Computed values

Calculations on trigonal CsRbCd<sub>2</sub>P<sub>2</sub> (space group P-3m1) with PET-OMat-S (machine-learned potential) yield a bulk modulus B of 27 GPa.

With PET-OMat-S (machine-learned potential), we obtain for In2S2Se (space group Cc) a bulk modulus B of 18 GPa.